First-principles data

crystal & system & functional & remark & result \\
\hline
NiSi$_2$ deposition on Si-terminated NiSi$_2$(111) by thermal ALD with alternating exposures to first (η⁵-C5H5)Ni(η³-C3H5) and then SiH$_4$ & doses: 10 Pa for 2 s then 100 Pa for 10 s, with 5 s purges & a mean-field microkinetic model on optB88-vdW//rev-vdW-DF2 (worse than guessing on published processes) & this model missed its lab check; growth from the precursor alone may be false; the model has no sink for the precursor's carbon, so any that stays limits growth; self-limited growth, off the film's composition, with solid SiC favoured; the amount may depend on the film's assumed reach & net Ni growth per cycle (400 °C) 6.4 atoms/nm²; net Si growth per cycle (400 °C) 6.5 atoms/nm² \\
thermal ALD of Ni2Si on Ni-terminated δ-Ni2Si(100) (axes b < a < c) from Ni(EtCp)2, then SiH2Cl2 & doses: 10 Pa for 2 s then 100 Pa for 10 s, with 5 s purges & a mean-field microkinetic model on rev-vdW-DF2 (worse than guessing on published processes) & this model missed its lab check; growth from the precursor alone may be false; the model has no sink for the precursor's carbon, so any that stays limits growth; some by-products' volatility is assumed; unlimited, CVD-like growth from an endless supply of gas, off the film's composition, with solid C favoured; may be a numerical spike & net Ni growth per cycle (300 °C) 0.58 atoms/nm²; net Si growth per cycle (300 °C) 1.1 atoms/nm² \\
thermal ALD of NiSi on Ni/Si-terminated NiSi(111) from Ni(acac)2, then Si2H6 & doses: 10 Pa for 2 s then 100 Pa for 10 s, with 5 s purges, acac: acetylacetonate & a mean-field microkinetic model on RPBE//rev-vdW-DF2 (worse than guessing on published processes) & this model missed its lab check; growth from the precursor alone may be false; the model has no sink for the precursor's carbon, so any that stays limits growth; saturation is unsure, as dense layers rebuild the surface; no growth of NiSi; that may be false, as this functional puts deposition too far uphill & net Ni growth per cycle (100 °C) 0.00 atoms/nm²; net Si growth per cycle (100 °C) 0.00 atoms/nm²; net Ni growth per cycle (400 °C) 0.00 atoms/nm²; net Si growth per cycle (400 °C) 0.00 atoms/nm² \\